DFT results

Calculations on La3Pd3Zn8 (Immm) with PBEsol yield a shear modulus μ of 33 GPa and a Young's modulus of 88 GPa. With r2SCAN, we obtain for RbNa3Ag8 (P3m1) a shear modulus μ of 19 GPa and a Young's modulus of 49 GPa. With r2SCAN, we obtain for Bi5Pt2O12 (C2/m) a shear modulus μ of 42 GPa and a Young's modulus of 113 GPa. Calculations on CdAl4As4S (Cm) with r²SCAN+rVV10 yield a shear modulus μ of 38 GPa and a Young's modulus of 97 GPa. Calculations on Ba2ZnTeO6 (C2/m) with r2SCAN yield a shear modulus μ of 52 GPa and a Young's modulus of 136 GPa. With r2SCAN, we obtain for Li4AlSbO6 (C2) a shear modulus μ of 78 GPa and a Young's modulus of 190 GPa. Calculations on Sr7PdRh8Te8O48 (C2) with r2SCAN yield a shear modulus μ of 47 GPa and a Young's modulus of 123 GPa. Calculations on Ag2CdIn2Sn (Fmm2) with r²SCAN+rVV10 yield a shear modulus μ of 17 GPa and a Young's modulus of 47 GPa. Calculations on Hf6C (P-31m) with LDA yield a shear modulus μ of 70 GPa and a Young's modulus of 178 GPa. Calculations on ε-Ag3Sn (Pmmn) with r2SCAN yield a shear modulus μ of 26 GPa and a Young's modulus of 72 GPa. Experiment gives it a Young's modulus of 78.9 GPa (nanoindentation). Calculations on Cs2MnF8 (Pnma) with r²SCAN+rVV10 yield a shear modulus μ of 8 GPa and a Young's modulus of 21 GPa. With r²SCAN+rVV10, we obtain for LaPt4In6 (I-42m) a shear modulus μ of 56 GPa and a Young's modulus of 144 GPa. With r2SCAN, we obtain for ZrCoCu (Cmcm) a shear modulus μ of 57 GPa and a Young's modulus of 154 GPa. With r²SCAN+rVV10, we obtain for Ca2Cu2Sn3 (Cmcm) a shear modulus μ of 39 GPa and a Young's modulus of 97 GPa. With r2SCAN, we obtain for YRh5 (P6/mmm) a shear modulus μ of 83 GPa and a Young's modulus of 218 GPa. Calculations on Mg2TiO4 (Cmmm) with r²SCAN+U yield a shear modulus μ of 88 GPa and a Young's modulus of 214 GPa. With r²SCAN+U, we obtain for Mn2VO3(PO4) (Cm) a shear modulus μ of 36 GPa and a Young's modulus of 96 GPa. Calculations on CoIn2 (Fddd) with PBEsol yield a shear modulus μ of 35 GPa and a Young's modulus of 94 GPa. Calculations on BaLaCo4As4 (P4/mmm) with r2SCAN yield a shear modulus μ of 41 GPa and a Young's modulus of 106 GPa. Calculations on Cu16Zn8Sn7ReS32 (I-4) with r2SCAN yield a shear modulus μ of 32 GPa and a Young's modulus of 85 GPa. Calculations on In16SbAs15 (I-43m) with r²SCAN+rVV10 yield a shear modulus μ of 28 GPa and a Young's modulus of 72 GPa. Calculations on Zn2GaPN4 (I-4) with r²SCAN+rVV10 yield a shear modulus μ of 110 GPa and a Young's modulus of 279 GPa. With r²SCAN+rVV10, we obtain for hexagonal Laves phase YRu2 a shear modulus μ of 43 GPa and a Young's modulus of 121 GPa. With r²SCAN+D4, we obtain for Ac4Ir2I (R-3m) a shear modulus μ of 17 GPa and a Young's modulus of 43 GPa. With r²SCAN+rVV10, we obtain for CsMo3Cl7 (P-31c) a shear modulus μ of 7 GPa and a Young's modulus of 19 GPa. With r²SCAN+rVV10, we obtain for PdCd8In15Ge8As32 (I-4) a shear modulus μ of 28 GPa and a Young's modulus of 73 GPa. Calculations on Pb2SiO6 (C2/c) with r2SCAN yield a shear modulus μ of 17 GPa and a Young's modulus of 46 GPa. With r2SCAN, we obtain for CuTa2Te4 (Pm) a shear modulus μ of 34 GPa and a Young's modulus of 87 GPa. With r²SCAN+rVV10, we obtain for CaPtSb (Pnma) a shear modulus μ of 42 GPa and a Young's modulus of 111 GPa. With r2SCAN, we obtain for double perovskite La2MgSnO6 a shear modulus μ of 78 GPa and a Young's modulus of 198 GPa. With r2SCAN, we obtain for CsNaTe (P4/nmm) a shear modulus μ of 8 GPa and a Young's modulus of 20 GPa. With r²SCAN+rVV10, we obtain for BaCu2Sb2 (P4/nmm) a shear modulus μ of 32 GPa and a Young's modulus of 82 GPa.